r2SCAN molecular dynamics predicts that the Sb PKA in GaSb (space group F-43m, #216) (single 8.29 eV recoil event, 4 Ga nearest neighbours, 144-atom supercell at 0 K, initial velocity ~3° from [-1-1-1] and 3° from the vector to one of those neighbours, aimed to miss the Ga atom 2.6 Å ahead by 0.1 Å) has a kinetic energy of the struck atom (at 8.04 fs) of 7.79 eV, a kinetic energy of the struck atom (at 11.25 fs) of 7.23 eV, a kinetic energy of the struck atom (at 18.1 fs) of 5.28 eV, a kinetic energy of the struck atom (at 26.53 fs) of 2.33 eV, a kinetic energy of the struck atom (at 35.44 fs) of 0.56 eV and a kinetic energy of the struck atom (at 50.74 fs) of 0.03 eV. HSE06 hybrid DFT predicts that Rh at the Mg position in periclase (MgO) (minimum-energy configuration at every charge state) (remark: not checked against measurements) has an isotropic principal value of the elastic dipole (positive if it expands the crystal) (charge +1, Fermi level at the valence band top) of 0.7 eV.